rhombohedral ordered Hf₀.₅Ti₀.₅VN₂ (No. 160) was studied in DFT (PBEsol), where its formation energy from the elements equals -1.48 eV/atom.
orthorhombic TiAl₂ (No. 59) was studied in OFR2 (remark: doubtful: it includes the strain energy of another functional's geometry), where its formation energy from the elements equals -0.20 eV/atom.
tetragonal Ti₃MoRu₂ (No. 123) was studied in r2SCAN meta-GGA, where its formation energy from the elements equals -0.58 eV/atom.
Within WC, tetragonal ordered Ba₀.₅Ca₀.₅MoO₄ (No. 82) (remark: doubtful: it includes the strain energy of another functional's geometry) is found to have a formation energy from the elements of -2.56 eV/atom.
monoclinic ZrScPd₁₆ (No. 12) was studied in r2SCAN meta-GGA, where its formation energy from the elements equals -0.44 eV/atom.
monoclinic YScIn₄N₆ (No. 12) was studied in PET-MAD-S 1.6 (machine-learned potential), where its formation energy from the elements equals -0.65 eV/atom.
Within r2SCAN+D3(BJ), an isolated sheet of monoclinic ordered Hf₀.₅Ti₀.₅SSe (No. 12) (1-layer slab) is found to have a formation energy from the elements of -1.49 eV/atom.
rhombohedral BaSr₂Si₃O₉ (No. 160) was studied in r2SCAN meta-GGA, where its formation energy from the elements equals -3.06 eV/atom.
Within HSE06 hybrid DFT, hexagonal Sc₂As (No. 189) (remark: doubtful: it includes the strain energy of another functional's geometry) is found to have a formation energy from the elements of -1.09 eV/atom.
Within DFT (PBEsol), monoclinic SnGe₇Si₄ (No. 6) is found to have a formation energy from the elements of 0.04 eV/atom.
AlSbO4 (C2/m) was studied in r2SCAN meta-GGA, where its formation energy from the elements equals -2.26 eV/atom.
Within PET-MAD-S 1.6 (machine-learned potential), MgY3Ir3Zn2 (Amm2) is found to have a formation energy from the elements of -0.75 eV/atom.
Within DFT-LDA, Fe6AlGaB (P-6) (remark: doubtful: it includes the strain energy of another functional's geometry) is found to have a formation energy from the elements of -0.21 eV/atom.
monoclinic Si₈CGe₇ (No. 6) was studied in PET-MAD-S 1.6 (machine-learned potential), where its formation energy from the elements equals 0.13 eV/atom.
Al6PAs5 (Cm) was studied in PET-OMAD-S (machine-learned potential), where its formation energy from the elements equals -0.45 eV/atom.
tetragonal Ti₃Ru (No. 123) was studied in WC (remark: doubtful: it includes the strain energy of another functional's geometry), where its formation energy from the elements equals -0.37 eV/atom.